r²SCAN with spin–orbit coupling run on CsMg4SbAs2 (P4/mmm) finished: valence spin splitting = 0.00 meV, valence spin splitting coefficient α = 0.00 eV Å, conduction spin splitting = 0.00 meV, conduction spin splitting coefficient α = 0.00 eV Å
r²SCAN+rVV10 run on Ra₂P₇I (P2₁/m) finished: energy of formation = -0.85 eV per atom
r²SCAN run on Cu₆PtPd₁₂ (R3̄) finished: states at the Fermi level per eV per atom of its element (Pd 4d) = 1.38, states at the Fermi level per eV per atom of its element (Pt 5d) = 1.75, states at the Fermi level per eV per atom of its element (Cu 3d) = 0.37
r²SCAN run on Ga₄AgCu₃Y₂ (P4̄m2) finished: mean Bader charge (Y) = 1.73 e, mean Bader charge (Cu) = -0.61 e, mean Bader charge (Ag) = -0.63 e, mean Bader charge (Ga) = -0.24 e
r²SCAN run on CrTaP (Pnma) finished: quadrupole coupling size (Cr) = 6.74 MHz, highest NQR line (Cr) = 3.37 MHz, field gradient Vzz (P) = 2.06 ×10²¹ V/m², field gradient's asymmetry (P) = 0.21
r²SCAN+rVV10 run on CdYCsCl₆ (P312) finished: electrons per atom (filled shells, Cs 5p) = 6.0, band centre from the valence band top (filled shells, Cs 5p) = -5.61 eV, electrons per atom (filled shells, Y 4d) = 1.6, electrons per atom (filled shells, Cd 4d) = 10, band centre from the valence band top (filled shells, Cd 4d) = -6.16 eV, electrons per atom (filled shells, Cl 3p) = 5.6
r²SCAN run on KPH₄ (Cmcm) finished: mean Bader charge (K) = 0.84 e, mean Bader charge (P) = 0.31 e, mean Bader charge (H) = -0.29 e
HSE06 run on NiFe₃V₂P₆O₂₄ (P1) finished: calculated band gap = 1.79 eV
r²SCAN run on YTh2B6C3 (P6/mmm) finished: electrons per atom (filled shells, B 2p) = 2.3, band centre from the Fermi level (filled shells, B 2p) = -4.71 eV, electrons per atom (filled shells, C 2p) = 3.2, band centre from the Fermi level (filled shells, C 2p) = -4.98 eV
r²SCAN run on GaMn₈Hf₃ (P3m1) finished: sizes of spin moments (with spin-orbit coupling, Hf) = 0.19 μB
r²SCAN run on In₂NiFeLa₆ (I4mm) finished: field gradient Vzz (Fe) = 2.37 ×10²¹ V/m², field gradient's asymmetry (Fe) = 0.00, field gradient Vzz (Ni) = -2.15 ×10²¹ V/m², field gradient's asymmetry (Ni) = 0.00, quadrupole coupling size (Ni) = 8.42 MHz, highest NQR line (Ni) = 4.21 MHz
r²SCAN run on FeCr₂B₂ (Immm) finished: mean interband ε2 from 800 to 2500 nm = 41
r²SCAN run on Al₂ZnAg₂ (C2/c) finished: elastic constant (C11) = 104 GPa, elastic constant (C12) = 79.9 GPa, elastic constant (C13) = 81.6 GPa, elastic constant (C22) = 176 GPa, elastic constant (C23) = 70.0 GPa, elastic constant (C33) = 169 GPa
r²SCAN run on Al₄Pd₄Sr₃ (Immm) finished: absorption of a small sphere in water (400 to 700 nm) = 25 μm²/μm³, absorption of a small sphere in water (700 to 1350 nm) = 6.2 μm²/μm³
r²SCAN run on Mn₄VNb (F4̄3m) finished: volume = 13.8 Å³ per atom
r²SCAN+rVV10 run on InNi₂Ba₂ (R3̄m) finished: electrons per atom (filled shells, In 5p) = 2.9, band centre from the Fermi level (filled shells, In 5p) = -2.51 eV
r²SCAN run on Rb₂GeTeO₆ (R3) finished: energy above hull = 29 meV/atom, cohesive energy = 4.07 eV/atom, density = 5.01 g/cm³, formation energy with spin-orbit coupling = -1.596 eV/atom
r²SCAN run on TaMg₂AcN₄ (Pmn2₁) finished: mean electron mass = 0.48 electron masses
r²SCAN shifted to the HSE06 gap run on Sr₃GeO₅ (I4cm) finished: refractive index at long wavelengths = 1.81, electronic permittivity = 3.28, refractive index at 589 nm = 1.84, birefringence at long wavelengths = 0.014, birefringence at 589 nm = 0.015, Abbe number = 46
r²SCAN run on LaHf2Rh2 (I4/mmm) finished: colour CIELAB (L*) = 76, colour CIELAB (a*) = 1, colour CIELAB (b*) = 3, colour CIELAB (C*) = 3
r²SCAN run on PdCu4 (P42/m) finished: elastic constant (C11) = 221 GPa, elastic constant (C12) = 126 GPa, elastic constant (C13) = 153 GPa, elastic constant (C33) = 201 GPa, elastic constant (C44) = 81.0 GPa, elastic constant (C66) = 61.8 GPa
r²SCAN+rVV10 run on Rb2CdZn2S4 (C2/m) finished: calculated least direct gap = 2.49 eV
r²SCAN+rVV10 run on Pr₂CeK₃Se₆ (C2/m) (remark: 4f levels left out) finished: calculated band gap = 0.85 eV
r²SCAN run on Mn5PdS8 (F-43m) finished: net moment = 0.64 μB per atom